Simulation summary

crystal  system  functional  remark  Pt–O bond density at the electrode/oxide interface [per nm²]  ⟨d(Pt-O)⟩ for bonds from the electrode to the oxide [angstrom]  Pt–Zr bond density at the electrode/oxide interface [per nm²]  ⟨d(Pt-Zr)⟩ for bonds from the electrode to the oxide [angstrom]
amorphous ZrO2 film with Pt(111) top and bottom electrodes  the stack's interface 1  r²SCAN  one small model of the interface  5.0  2.10  6.9  3.04